[r²SCAN] amorphous In-Ga-Zn oxide (In:Ga:Zn = 1:2:1), 20 O atoms (those within 4 Å of the defect) at an O vacancy with one H 2.4 Å away (charge -1; as H on metal; the missing O was bonded to 3 Ga; the metals nearest to the vacant site are Ga at 1.4 Å, Zn at 2.0 Å, Ga at 2.3 Å, Zn at 3.0 Å and Ga at 3.2 Å) (remark: not checked against measurements; a learned potential made the glass; metals trap two of the electrons, and in HSE06 such forms are almost never as stable as charge +1; without the cell's charged background, about 0.2 eV higher per unit of positive charge): mean initial-state O 1s binding-energy shift (relative to the same atoms without the defect) = 0.02 eV
[r²SCAN] amorphous Ga-Zn oxide (Ga:Zn = 1:1), 11 non-hydroxyl O atoms (those within 4 Å of the defect) at interstitial H (charge +1; as a hydroxyl; nearest metals Ga at 2.3 Å, Ga at 2.3 Å, Zn at 2.4 Å, Ga at 2.7 Å and Zn at 3.0 Å) (remark: not checked against measurements; a learned potential made the glass; includes a lasting rearrangement of the glass; without the cell's charged background, about 0.2 eV higher per unit of positive charge): mean initial-state O 1s binding-energy shift (relative to the same atoms without the defect) = 0.06 eV
[r²SCAN] non-crystalline In–Ga–Zn oxide with [In]:[Ga]:[Zn] = 3:1:2, 12 non-hydroxyl O atoms (those within 4 Å of the defect) at interstitial H (charge -1; as a hydroxyl; nearest metals Ga at 2.3 Å, In at 2.6 Å, In at 2.8 Å, In at 2.8 Å and Ga at 3.0 Å) (remark: not checked against measurements; a learned potential made the glass; it may ionize in a larger cell; metals trap two of the electrons, and in HSE06 such forms are almost never as stable as charge +1; without the cell's charged background, about 0.2 eV higher per unit of positive charge): mean initial-state O 1s binding-energy shift (relative to the same atoms without the defect) = -0.02 eV
[r²SCAN] a-In-Zn-O (cation ratio In:Zn = 2:1), 11 O atoms (those within 4 Å of the defect) at interstitial H (charge -1; as H on metal; nearest metals Zn at 2.0 Å, In at 2.0 Å, Zn at 2.0 Å, Zn at 2.3 Å and Zn at 3.1 Å) (remark: not checked against measurements; a learned potential made the glass; it may ionize in a larger cell; usually not the lowest form at this charge; without the cell's charged background, about 0.2 eV higher per unit of positive charge): mean initial-state O 1s binding-energy shift (relative to the same atoms without the defect) = -0.10 eV
[r²SCAN] a-In-Zn-O (cation ratio In:Zn = 5:1), 11 O atoms (those within 4 Å of the defect) at an O vacancy (charge 0; the missing O was bonded to 3 In; nearest metals In at 1.6 Å, In at 1.9 Å, In at 2.1 Å, In at 3.6 Å and In at 3.6 Å) (remark: not checked against measurements; a learned potential made the glass): mean initial-state O 1s binding-energy shift (relative to the same atoms without the defect) = 0.02 eV
[r²SCAN] a-Ga-Zn-O (cation ratio Ga:Zn = 1:5), 11 O atoms (those within 4 Å of the defect) at an O vacancy holding one H (charge +1; as H on metal; the missing O was bonded to 1 Ga and 3 Zn; nearest metals Ga at 1.7 Å, Zn at 2.0 Å, Zn at 2.3 Å, Zn at 2.4 Å and Zn at 3.4 Å) (remark: not checked against measurements; a learned potential made the glass; without the cell's charged background, about 0.2 eV higher per unit of positive charge): mean initial-state O 1s binding-energy shift (relative to the same atoms without the defect) = 0.28 eV
[r²SCAN] non-crystalline In–Ga–Zn oxide with [In]:[Ga]:[Zn] = 1:3:6, 15 O atoms (those within 4 Å of the defect) at an O vacancy holding one H (charge -1; as H on metal; the missing O was bonded to 1 In, 1 Ga and 2 Zn; nearest metals Zn at 1.9 Å, Zn at 2.0 Å, Ga at 2.0 Å, In at 2.2 Å and Zn at 2.8 Å) (remark: not checked against measurements; a learned potential made the glass; it may ionize in a larger cell; metals trap two of the electrons, and in HSE06 such forms are almost never as stable as charge +1; without the cell's charged background, about 0.2 eV higher per unit of positive charge): mean initial-state O 1s binding-energy shift (relative to the same atoms without the defect) = -0.11 eV
[r²SCAN] a-In-Ga-O (cation ratio In:Ga = 1:2), 13 O atoms (those within 4 Å of the defect) at interstitial H (charge -1; as H on metal; nearest metals Ga at 1.6 Å, In at 2.5 Å, Ga at 2.7 Å, Ga at 2.8 Å and In at 3.5 Å) (remark: not checked against measurements; a learned potential made the glass; usually not the lowest form at this charge; includes a lasting rearrangement of the glass; without the cell's charged background, about 0.2 eV higher per unit of positive charge): mean initial-state O 1s binding-energy shift (relative to the same atoms without the defect) = -0.01 eV
[r²SCAN] amorphous In-Zn oxide (In:Zn = 1:3), 11 non-hydroxyl O atoms (those within 4 Å of the defect) at interstitial H (charge -1; as a hydroxyl; nearest metals Zn at 2.4 Å, Zn at 2.9 Å, In at 2.9 Å, Zn at 2.9 Å and In at 3.0 Å) (remark: not checked against measurements; a learned potential made the glass; it may ionize in a larger cell; metals trap two of the electrons, and in HSE06 such forms are almost never as stable as charge +1; includes a lasting rearrangement of the glass; without the cell's charged background, about 0.2 eV higher per unit of positive charge): mean initial-state O 1s binding-energy shift (relative to the same atoms without the defect) = -0.02 eV
[r²SCAN] a-Ga-Zn-O (cation ratio Ga:Zn = 2:1), 14 O atoms (those within 4 Å of the defect) at an O vacancy (charge 0; the missing O was bonded to 3 Ga; nearest metals Ga at 1.6 Å, Ga at 1.7 Å, Zn at 3.4 Å, Zn at 3.4 Å and Ga at 3.5 Å) (remark: not checked against measurements; a learned potential made the glass; includes a lasting rearrangement of the glass): mean initial-state O 1s binding-energy shift (relative to the same atoms without the defect) = 0.12 eV
[r²SCAN] amorphous InGaZnO4 (cooled at 3 K/ps), 13 O atoms (those within 4 Å of the defect) at an O vacancy holding one H (charge +1; as H on metal; the missing O was bonded to 1 In, 1 Ga and 1 Zn; nearest metals Zn at 1.8 Å, In at 2.0 Å, Ga at 2.5 Å, Ga at 3.3 Å and In at 3.7 Å) (remark: not checked against measurements; a learned potential made the glass; without the cell's charged background, about 0.2 eV higher per unit of positive charge): mean initial-state O 1s binding-energy shift (relative to the same atoms without the defect) = 0.02 eV
[r²SCAN] a-In-Ga-O (cation ratio In:Ga = 1:5), 12 O atoms (those within 4 Å of the defect) at an O vacancy (charge +2; the missing O was bonded to 4 Ga; nearest metals Ga at 2.2 Å, Ga at 2.3 Å, Ga at 3.1 Å, Ga at 3.1 Å and Ga at 3.1 Å) (remark: not checked against measurements; a learned potential made the glass; includes a lasting rearrangement of the glass; without the cell's charged background, about 0.2 eV higher per unit of positive charge): mean initial-state O 1s binding-energy shift (relative to the same atoms without the defect) = 0.05 eV
[r²SCAN] non-crystalline In–Ga–Zn oxide with [In]:[Ga]:[Zn] = 2:3:1, 14 O atoms (those within 4 Å of the defect) at an O vacancy holding one H (charge -1; as H on metal; the missing O was bonded to 1 In, 1 Ga and 2 Zn; nearest metals Zn at 1.8 Å, Zn at 1.9 Å, Ga at 2.1 Å, In at 2.4 Å and In at 3.4 Å) (remark: not checked against measurements; a learned potential made the glass; metals trap two of the electrons, and in HSE06 such forms are almost never as stable as charge +1; without the cell's charged background, about 0.2 eV higher per unit of positive charge): mean initial-state O 1s binding-energy shift (relative to the same atoms without the defect) = -0.16 eV
[r²SCAN] a-In-Zn-O (cation ratio In:Zn = 1:5), 78 O atoms, quenched, defect-free, sample ID 3 (remark: not checked against measurements; a learned potential made the glass): mean initial-state O 1s binding-energy shift (of the 10 bonded to 2 In and 2 Zn, relative to the mean of all) = -0.09 eV, mean initial-state O 1s binding-energy shift (of the 3 bonded to 3 In and 1 Zn, relative to the mean of all) = 0.08 eV, mean initial-state O 1s binding-energy shift (of the 28 bonded to 1 In and 3 Zn, relative to the mean of all) = 0.10 eV, mean initial-state O 1s binding-energy shift (of the 3 bonded to 1 In and 4 Zn, relative to the mean of all) = -0.10 eV, mean initial-state O 1s binding-energy shift (of the 30 bonded to 4 Zn, relative to the mean of all) = -0.01 eV